With PBEsol, we obtain for corundum-type Mg4Ta2O9 (P-3c1) a calculated smallest valence-to-conduction band gap at the same k-point of 4.234 eV.